Simulation summary

r2SCAN meta-GGA gives Ba4Sc3UO12 (space group Im-3m) a L* of 42, a CIELAB a* of -2, a b* coordinate in CIELAB colour space of -6 and a C* value in CIELAB color space of 7.